{"compound": "h-BN", "system": "point defect C_N, using measured cell parameters, net charge +1", "method": "r2SCAN meta-GGA", "remark": "such values missed their lab check, which had only other elements", "initial-state chemical shift of the B 1s binding energy with respect to the defect-free host, averaged over 3 atoms located 1.5 Å from the center of the defect [eV]": 0.24, "initial-state chemical shift of the B 1s binding energy with respect to the defect-free host, averaged over 3 atoms located 2.9 Å from the center of the defect [eV]": 0.94, "initial-state chemical shift of the B 1s binding energy with respect to the defect-free host, averaged over 2 atoms located 3.3 Å from the center of the defect [eV]": 0.65}